First-principles data

Co2Cu2NiAg [Amm2, orthorhombic] was studied in PBEsol, where its magnetic moment equals 0.65 μB/atom.

CaAu4In2 [I4/mmm] (-1% biaxial strain in the (100) plane) was studied in TASK, where its electronic density of states near the Fermi level (within about 0.2 eV) equals 0.240 states/eV per atom.

Within PBEsol, MoAg4 [I4/m, tetragonal] is found to have an enthalpy of formation of 0.49 eV/atom.

Within BEEF-vdW, Pt5Ni3 [R-3m, rhombohedral] (remark: doubtful) is found to have an electronic density of states near the Fermi level (within about 0.2 eV) of 1.478 states/eV per atom.

RbLiZnTe2 [I-4m2, tetragonal] was studied in HSE06 (remark: doubtful: it includes the strain energy of another functional's geometry), where its enthalpy of formation equals -1.00 eV/atom.

ZrTa2SnSe8 [P2/m, monoclinic] ([010] axis strained uniaxially by -2%) was studied in r²SCAN+rVV10, where its computed band gap equals 0.00 eV.

Nb2FeNi9 [P4/mmm, tetragonal] was studied in PBEsol, where its computed band gap equals 0.00 eV.

CuGaC4N4 [P-43m] was studied in LAK (remark: doubtful), where its orientationally averaged effective hole mass (harmonic average) equals 5.325 m_0.

Within GLLB-SC, Be2SSe [I-42d, tetragonal] (-2% (100) biaxial strain) is found to have an orientationally averaged effective hole mass (harmonic average) of 0.454 m_0.

Within LAK, Ba4SrPbN2Bi2 [Cmmm, orthorhombic] (remark: doubtful: it includes the strain energy of another functional's geometry) is found to have an enthalpy of formation of -0.68 eV/atom.

Within PBEsol, Cd4SnSiO8 [P2/m, monoclinic] (external pressure of 4.5 GPa) is found to have a computed band gap of 0.77 eV.

Within HSE06, Mg5ZnS2Te4 [P3m1, trigonal] is found to have a computed minimum direct band gap of 2.486 eV.